Task: estimate the r²SCAN result for Mg₂Si₅N₈ (space group Cc).
Answer: self-trapped hole level depth 1.34 eV and EST(h⁺) 0.43 eV

Task: estimate the r²SCAN+rVV10 result for Na₃ScBr₆ (space group P-31c).
Answer: self-trapped hole level depth 2.37 eV and EST(h⁺) 0.831 eV

Q: What does r²SCAN give for ordered In₀.₇₅Al₁.₂₅O₃ (space group Ia-3d)?
A: The self-trapped hole level depth is 2.26 eV and the EST(h⁺) is 0.731 eV.

Task: estimate the r²SCAN+rVV10 result for Cs₃(SeH)Se (space group P2₁/c).
Answer: self-trapped hole level depth 0.59 eV and EST(h⁺) 0.23 eV

Task: estimate the r²SCAN result for gamma-Ca₂SiO₄.
Answer: self-trapped hole level depth 2.14 eV and EST(h⁺) 0.748 eV